DFT results

When Hf$_3$TaC$_4$ in P4/mmm is calculated with DFT (PBEsol), the density of states within about 0.4 eV of the Fermi level is 0.206 states/eV per atom.
We ran DFT (PBE) on neutral V$_{Pt}$ in Pt$_2$Sn$_3$ in P6$_3$/mmc (30 atoms per supercell) (remark: doubtful) and found that its density of states within about 0.4 eV of the Fermi level is 0.307 states/eV per atom.